Calculated properties

DFT (r2SCAN) gives CrFeIr in P-6m2 a permittivity at 633 nm (ε1) of 9.3 and a permittivity at 633 nm (ε2) of 37.
DFT (r2SCAN) gives Ca3Zn3Al in Cmcm, orthorhombic a permittivity at 633 nm (ε1) of -13 and a permittivity at 633 nm (ε2) of 15.
DFT (r2SCAN) gives LaSc2Ag2In2 in R-3m a permittivity at 633 nm (ε1) of 1.5 and a permittivity at 633 nm (ε2) of 19.
DFT (r2SCAN) gives NbPd2Au6 in C2/m, monoclinic a permittivity at 633 nm (ε1) of 8.9 and a permittivity at 633 nm (ε2) of 34.